{"formula": "VZn₂", "sg": "I4/mmm, #139", "xc": "r²SCAN", "volume [Å3/atom]": 13.8}
{"formula": "TbFeSi", "sg": "P4/nmm", "xc": "r2SCAN+rVV10", "volume [Å3/atom]": 18.0}
{"formula": "ZnGa2GeN4", "sg": "I-42m", "xc": "r2SCAN+rVV10", "volume [Å3/atom]": 11.3}
{"formula": "AsC", "sg": "P6₃/mmc, #194", "case": "spin-restricted", "xc": "r²SCAN", "volume [Å3/atom]": 15.4}
{"formula": "CNTa₆", "sg": "P-31c, #163", "xc": "r²SCAN", "volume [Å3/atom]": 14.9}
{"formula": "Fe₃Ge₂Sn", "sg": "P6/mmm, #191", "xc": "r²SCAN", "volume [Å3/atom]": 15.7}
{"formula": "Mn7Fe", "sg": "Im-3m", "xc": "r²SCAN", "volume [Å3/atom]": 13.7}
{"formula": "GaLuO₃", "sg": "P6₃/mmc, #194", "xc": "r²SCAN", "volume [Å3/atom]": 11.9}
{"formula": "Dy2CuAl3", "sg": "R-3m", "xc": "r²SCAN", "volume [Å3/atom]": 19.0}
{"formula": "ScYZn", "sg": "P4/nmm, #129", "xc": "r²SCAN", "volume [Å3/atom]": 23.5}
{"formula": "HfTi2N4", "sg": "Cmcm", "xc": "r²SCAN", "volume [Å3/atom]": 10.3}
{"formula": "O₁₃Sc₂Zr₅", "sg": "R3, #146", "xc": "HSE", "volume [Å3/atom]": 11.4}
{"formula": "Cd₅OS₄", "sg": "I-4, #82", "xc": "HSE06+D3", "volume [Å3/atom]": 22.4}
{"formula": "Bi15Sc16TaS48", "sg": "R3", "xc": "HSEsol", "volume [Å3/atom]": 23.0}
{"formula": "CoGa₂Mg", "sg": "Cmcm, #63", "xc": "r²SCAN", "volume [Å3/atom]": 15.2}
{"formula": "CsO₃Sb", "sg": "R-3, #148", "xc": "r2SCAN+rVV10", "volume [Å3/atom]": 18.5}
{"formula": "orthorhombic perovskite scandium chromite", "xc": "r2SCAN+U", "volume [Å3/atom]": 10.0}
{"formula": "EuO₄Pd₃", "sg": "Pm-3n, #223", "xc": "r²SCAN", "volume [Å3/atom]": 12.5}
{"formula": "Ca₇Mo₈O₃₂Zn", "sg": "P1, #1", "case": "spin-restricted", "xc": "r2SCANh", "volume [Å3/atom]": 12.7}
{"formula": "GeNi₆O₈", "sg": "Fm-3m, #225", "xc": "r2SCAN+U", "volume [Å3/atom]": 9.7}
{"formula": "Cu2MgSnS4", "sg": "I-42m", "xc": "r²SCAN", "volume [Å3/atom]": 20.6}
{"formula": "AgZnAl2", "sg": "R3m", "xc": "r²SCAN", "volume [Å3/atom]": 15.8}
{"formula": "Ba2In", "sg": "Pnma", "xc": "r2SCAN+rVV10", "volume [Å3/atom]": 43.0}
{"formula": "In₇P₈S₈ScZn₈", "sg": "P1, #1", "xc": "HSE", "volume [Å3/atom]": 23.1}
{"formula": "Mg2ZnSe2S", "sg": "Cmc21", "xc": "r2SCAN+rVV10", "volume [Å3/atom]": 23.6}
{"formula": "SbTe₂Y₃", "sg": "I4/mmm, #139", "xc": "r2SCAN+rVV10", "volume [Å3/atom]": 29.2}
{"formula": "Sc2MgO", "sg": "R-3m", "xc": "r²SCAN", "volume [Å3/atom]": 17.2}
{"formula": "O₈Rb₂Se₂Sn", "sg": "R-3m, #166", "xc": "r²SCAN", "volume [Å3/atom]": 16.1}
{"formula": "MnSTe₄Zn₄", "sg": "I-4, #82", "xc": "r2SCAN+rVV10", "volume [Å3/atom]": 26.6}
{"formula": "Gd₂HfS₅", "sg": "Pnma, #62", "xc": "r²SCAN", "volume [Å3/atom]": 20.6}
{"formula": "pyrochlore bismuth ruthenium oxide", "case": "spin-restricted", "xc": "r²SCAN", "volume [Å3/atom]": 12.4}
{"formula": "Pd₂RbTe₃", "sg": "R-3m, #166", "xc": "r²SCAN", "volume [Å3/atom]": 31.8}